crystal & space group & case & theory & remark & result \\
\hline
Mg$_3$Sc$_4$Ru & P4/mmm & - & HSE & doubtful: the average over energy may be far from the value at the Fermi level itself, and can even change the other way & density of states within about 0.2 eV of the Fermi level 0.343 states/eV per atom \\
Ba$_2$V$_2$Se$_2$OF$_2$ & I4/mmm & -1.5% uniaxial strain along [100] & GGA-PBEsol & not the ground state; doubtful & density of states within about 0.2 eV of the Fermi level 0.387 states/eV per atom; spin polarisation near the Fermi level -14.66 %; largest spin moment on one atom 1.573 μB; energy relative to the unstrained cell -23.00 meV/atom; uniaxial stress, positive in tension -3.189 GPa \\